Calculated properties

1. YScTe2 (R-3m): r2SCAN+rVV10 unscreened plasma energy of free electrons 5.05 eV, lowest plasmon 16.26 eV, plasmonic quality −ε1/ε2 at 633 nm 0.60, sunlight absorbed by an opaque piece 46 %, daylight through a 10 nm film 79 %, width of hyperbolic range 0.00 eV
2. ScZr2P (Cmcm): r2SCAN unscreened plasma energy of free electrons 2.50 eV, least unscreened plasma energy over polarisations 1.51 eV, lowest plasmon 17.09 eV, plasmonic quality −ε1/ε2 at 633 nm 0.02, sunlight absorbed by an opaque piece 47 %, daylight through a 10 nm film 25 %